compound, symmetry, functional, remark, net magnetic moment μ [μB/atom]
Ba5Fe11BO23, P3, DFT (r2SCAN), the magnetic order is undecided, 0.12
K2LiGaAs2, Ibam, rev-vdW-DF2, -, 0.00